| formula | symmetry | system | functional | remark | result |
|---|---|---|---|---|---|
| MoP | P6̄m2 | Au replacing P | r2SCAN meta-GGA | - | QTAIM atomic charge q(Au) -0.79 e; Au magnetic moment 0 μB; relaxation volume ΔV_rel 8.1 Å3; nearest Au–Mo separation 2.60 Å; nearest Au–P separation 3.10 Å |
| an extra Au atom in amorphous HfO2 | - | charge +3, mean over cells' lowest sites | r2SCAN meta-GGA | a learned potential made the glass | Bader effective charge of Au, positive for electron loss 1.15 e; total magnetization 0.0 μB |
| Mo₂C | Pbcn | Au diffusion via vacancies, on the Mo site, paired with a V_Mo, axes a < c < b | r2SCAN meta-GGA | - | Bader charge of Au in the lowest-energy configuration -0.21 e; Au magnetic moment in the lowest-energy configuration 0 μB; ground-state relaxation volume -2.3 Å3; nearest gold-carbon separation in the lowest-energy state 2.23 Å; nearest gold-molybdenum separation in the lowest-energy state 2.75 Å |